Calculated properties

At the r2SCAN+U level, AlCoF6 (space group No. 35) shows a ΔHf of -2.97 eV per atom.